Within r2SCAN+rVV10 with HSE06 band edges, a vertical AlOCl/MoS₂ heterostructure of monolayers (remark: this method failed a lab check: barrier for holes) is found to have a barrier height for holes going from the bottom layer to the top layer of 2.63 eV.